[r2SCAN meta-GGA] LaNiRuP2 (I-4m2): magnetisation = 0.076 T, spin polarisation at Fermi level = 48 %
[r2SCAN meta-GGA] Zn3Mn (P63/mmc, hexagonal): magnetisation = 0.76 T, spin polarisation at Fermi level = -33 %
[r2SCAN meta-GGA] Co4Mn3Ge6 (Cmm2, orthorhombic): magnetisation = 0.70 T, spin polarisation at Fermi level = -16 %
[r2SCAN meta-GGA] Ir4NiY2Ge3 (P-4m2, tetragonal): magnetisation = 0.025 T, spin polarisation at Fermi level = 5 %